Simulation summary

- amorphous SiO2 surface with an F coverage of 4.1 nm⁻², ligand transfer F* + BCl3 → Cl* + BFCl2, which hands Cl to a top Si atom (originally bonded to 3 O and 1 F), periodic surface cell, 1.45 nm² in area: r2SCAN+rVV10 (remark: one patch of a glass that a learned potential made) r(Cl-Si) at the TS, bond formed 2.34 Å, r(B-F) at the TS, bond formed 1.52 Å, r(B-Cl) at the TS, bond broken 1.97 Å, r(F-Si) at the TS, bond broken 1.85 Å, ν_imag of the transition state (lower bound) 86 1/cm